Simulation summary

DD-RSH-CAM predicts that substitutional lanthanum on the niobium site in B-Nb2O5 (remark: this charge state isn't settled) has a nearest-neighbour La–O distance, charge state +4 of 2.26 angstrom and an off-center displacement of La (charge state +4) of 0.80 angstrom. hybrid DFT (HSE06) predicts that substitutional lanthanum on the tantalum site in B-Ta2O5 (remark: this charge state isn't settled) has a nearest-neighbour La–O distance, charge state +4 of 2.23 angstrom and an off-center displacement of La (charge state +4) of 0.58 angstrom.